Compound & Case & Functional & Remark & Reactant adsorption energy before reaction (negative means binding) [eV] & ΔE$_{rxn}$ (separated reactants → separated products) [eV] & Reaction energy from the separated reactants to the adsorbed products, before desorption [eV] & Energy to desorb the gaseous product [eV] \\
\hline
a-SiO$_2$ with an areal fluorine density of 4.1×10¹⁴ cm⁻² & etch step (*O)SiF3 + F(g) → *O• + SiF4(g) (F• breaking the last Si-O back bond, from the Si side; once the site has reacted with 1 HF), at a site where one Si atom starts bonded to F at 1.56, F at 1.56, F at 1.57, O at 1.60 Å, 1.45 nm² cell & HSE06-D3(BJ)//r²SCAN+rVV10 with a CCSD(T) cluster correction & not checked against measurements; one patch of a glass that a learned potential made; one site of one small amorphous model; the surface is metastable, as it has a lower form & 0.17 & -0.49 & -0.74 & 0.25 \\